- CaLaGa$_3$O$_7$ (Cmm2, no. 35): DFT (r2SCAN) electronic contribution to the dielectric constant from r2SCAN 3.46
- InAl$_2$Sb$_3$ (Cc, no. 9): DFT (r2SCAN) electronic contribution to the dielectric constant from r2SCAN 11.30
- La(CN$_2$)F (Cmcm, no. 63): DFT (r2SCAN) electronic contribution to the dielectric constant from r2SCAN 4.04
- ZnGa$_2$GeN$_4$ (I$\bar{4}$2m, no. 121): DFT (r2SCAN) electronic contribution to the dielectric constant from r2SCAN 5.56